Calculated properties

At the LAK on r2SCAN geometries level, a Ga atom (bonded to 4 O at 1.84 to 1.89 Å) in amorphous In-Ga-Zn oxide (In:Ga:Zn = 10:1:1) (defect-free, quenched sample 5) (remark: such values missed their lab check; a learned potential made the glass) shows a C_Q(⁷¹Ga) of -15.9 MHz. According to r2SCAN, a Ga atom (bonded to 4 O; 2.63 Å from the defect) at interstitial H (charge -1; as a hydroxyl; nearest metals Zn at 2.3 Å, Zn at 2.4 Å, Ga at 2.6 Å, Zn at 2.9 Å and Ga at 2.9 Å) in amorphous GaZnO_x (Ga/Zn = 1/1) (remark: such values missed their lab check; a learned potential made the glass; metals trap two of the electrons; includes a lasting rearrangement of the glass; the sign means little, as η is near 1) has a C_Q(⁷¹Ga) of -12.1 MHz and an asymmetry parameter of the nuclear quadrupole interaction of 0.93. According to r2SCAN with semicore states, a Ga atom (bonded to 5 O at 1.84 to 2.24 Å) in amorphous-phase Ga₂O₃ (defect-free quenched configuration #5) (remark: such values missed their lab check; a learned potential made the glass) has a C_Q(⁷¹Ga) of -20.9 MHz. According to LAK on r2SCAN geometries, a Ga atom (bonded to 4 O; to 5 O without the defect; 2.58 Å from the defect) at an O vacancy holding one H (charge +1; as H on metal; the missing O was bonded to 1 In and 2 Ga; nearest metals Ga at 2.1 Å, In at 2.5 Å, Ga at 2.6 Å, Ga at 3.2 Å and Ga at 3.4 Å) in In-Ga-Zn oxide (amorphous, 1:4:1 metal atomic ratio) (remark: such values missed their lab check; a learned potential made the glass) has a C_Q(⁷¹Ga) of 14.6 MHz. At the HSE06 on r2SCAN geometries level, a Ga atom (bonded to 4 O; 3.24 Å from the defect) at interstitial H (charge -1; as H on metal; nearest metals Zn at 1.6 Å, Zn at 2.0 Å, Zn at 2.4 Å, Ga at 2.5 Å and Ga at 2.9 Å) in amorphous GaZnO_x (Ga/Zn = 1/2) (remark: such values missed their lab check; a learned potential made the glass; usually not the lowest form at this charge; includes a lasting rearrangement of the glass; the sign means little, as η is near 1) shows a C_Q(⁷¹Ga) of 13.5 MHz. At the HSE06 on r2SCAN geometries level, a Ga atom (bonded to 4 O; 3.78 Å from the defect) at an O vacancy holding one H (charge +1; as H on metal; the missing O was bonded to 3 Ga; nearest metals Ga at 1.7 Å, Ga at 1.8 Å, Ga at 2.6 Å, Ga at 3.3 Å and Ga at 3.4 Å) in amorphous Ga-Zn oxide (Ga:Zn = 5:1) (remark: such values missed their lab check; a learned potential made the glass; includes a lasting rearrangement of the glass) shows a C_Q(⁷¹Ga) of -21.7 MHz. At the r2SCAN level, a Ga atom (neighbours O at 1.79, 1.80, 1.88 and 1.90 Å; nearest metal Ga at 3.12 Å; 2.42 Å from the defect) at interstitial H (charge +1; as a hydroxyl; nearest metals Ga at 2.4 Å, Ga at 2.5 Å, Zn at 2.9 Å, In at 3.1 Å and Ga at 3.2 Å) in amorphous In-Ga-Zn oxide (In:Ga:Zn = 1:2:1) (remark: such values missed their lab check; a learned potential made the glass) shows a C_Q(⁷¹Ga) of 14.6 MHz and an asymmetry parameter of the nuclear quadrupole interaction of 0.84. At the HSE06 on r2SCAN geometries level, a Ga atom (bonded to 5 O; 2.80 Å from the defect) at interstitial H (charge -1; as H on metal; nearest metals Ga at 1.5 Å, Ga at 2.7 Å, Ga at 2.8 Å, Ga at 2.9 Å and Ga at 3.1 Å) in amorphous In-Ga oxide (In:Ga = 1:5) (remark: such values missed their lab check; a learned potential made the glass; usually not the lowest form at this charge; the sign means little, as η is near 1) shows a C_Q(⁷¹Ga) of -25.8 MHz. At the HSE06 on r2SCAN geometries level, a Ga atom (bonded to 4 O; 3.50 Å from the defect) at an O vacancy with one H 2.1 Å away (charge -1; as H on metal; the missing O was bonded to 1 In and 2 Ga; the metals nearest to the vacant site are Ga at 1.6 Å, Ga at 1.6 Å, In at 2.3 Å, Ga at 3.5 Å and Ga at 3.8 Å) in In-Ga-Zn oxide (amorphous, 2:3:1 metal atomic ratio) (remark: such values missed their lab check; a learned potential made the glass; metals trap two of the electrons, and in HSE06 such forms are almost never as stable as charge +1) shows a C_Q(⁷¹Ga) of 10.6 MHz. According to LAK on r2SCAN geometries, a Ga atom (bonded to 4 O; to 5 O without the defect; 3.92 Å from the defect) at interstitial H (charge -1; as a hydroxyl; nearest metals Ga at 2.4 Å, In at 2.6 Å, In at 2.7 Å, In at 2.8 Å and In at 2.9 Å) in amorphous InGaO_x (In/Ga = 3/1) (remark: such values missed their lab check; a learned potential made the glass; metals trap two of the electrons, and in HSE06 such forms are almost never as stable as charge +1; includes a lasting rearrangement of the glass; the sign means little, as η is near 1) has a C_Q(⁷¹Ga) of 19.6 MHz. According to r2SCAN, a Ga atom (bonded to 5 O; 3.46 Å from the defect) at an O vacancy (charge +2; the missing O was bonded to 2 In and 1 Ga; nearest metals In at 2.0 Å, In at 2.3 Å, Ga at 2.5 Å, In at 3.1 Å and In at 3.4 Å) in In-Ga-Zn oxide (amorphous, 2:1:1 metal atomic ratio) (remark: such values missed their lab check; a learned potential made the glass; includes a lasting rearrangement of the glass) has a C_Q(⁷¹Ga) of -22.2 MHz and an asymmetry parameter of the nuclear quadrupole interaction of 0.61. At the r2SCAN level, a Ga atom (bonded to 4 O; to 5 O without the defect; 2.47 Å from the defect) at an O vacancy holding one H (charge -1; as H on metal; the missing O was bonded to 3 Ga; nearest metals Ga at 1.9 Å, Ga at 2.2 Å, Ga at 2.5 Å, Ga at 2.5 Å and Ga at 2.9 Å) in amorphous InGaO_x (In/Ga = 1/2) (remark: such values missed their lab check; a learned potential made the glass; metals trap two of the electrons, and in HSE06 such forms are almost never as stable as charge +1; includes a lasting rearrangement of the glass) shows a C_Q(⁷¹Ga) of 29.4 MHz and an asymmetry parameter of the nuclear quadrupole interaction of 0.47. At the LAK on r2SCAN geometries level, a Ga atom (bonded to 5 O; 3.93 Å from the defect) at an O vacancy (charge 0; the missing O was bonded to 4 In; nearest metals In at 1.8 Å, In at 2.1 Å, In at 2.3 Å, In at 2.7 Å and Ga at 3.7 Å) in amorphous InGaO_x (In/Ga = 2/1) (remark: such values missed their lab check; a learned potential made the glass; the sign means little, as η is near 1) shows a C_Q(⁷¹Ga) of 12.3 MHz. According to r2SCAN, a Ga atom (bonded to 4 O; to 5 O without the defect; 3.90 Å from the defect) at interstitial H (charge -1; as H on metal; nearest metals Ga at 1.6 Å, Zn at 2.1 Å, Ga at 2.3 Å, Ga at 2.9 Å and Ga at 3.1 Å) in amorphous GaZnO_x (Ga/Zn = 2/1) (remark: such values missed their lab check; a learned potential made the glass; usually not the lowest form at this charge; includes a lasting rearrangement of the glass) has a C_Q(⁷¹Ga) of 10.0 MHz and an asymmetry parameter of the nuclear quadrupole interaction of 0.51. At the LAK on r2SCAN geometries level, a Ga atom (bonded to 4 O at 1.84 to 1.89 Å) in amorphous In-Ga-Zn oxide (In:Ga:Zn = 3:2:1) (defect-free, quenched sample 5) (remark: such values missed their lab check; a learned potential made the glass) shows a C_Q(⁷¹Ga) of 7.2 MHz. At the r2SCAN level, a Ga atom (bonded to 4 O; 3.29 Å from the defect) at an O vacancy (charge 0; the missing O was bonded to 2 In and 2 Zn; nearest metals Zn at 1.6 Å, In at 1.9 Å, In at 2.4 Å, Zn at 2.6 Å and Ga at 3.3 Å) in In-Ga-Zn oxide (amorphous, 1:1:2 metal atomic ratio) (remark: such values missed their lab check; a learned potential made the glass) shows a C_Q(⁷¹Ga) of 11.5 MHz and an asymmetry parameter of the nuclear quadrupole interaction of 0.75.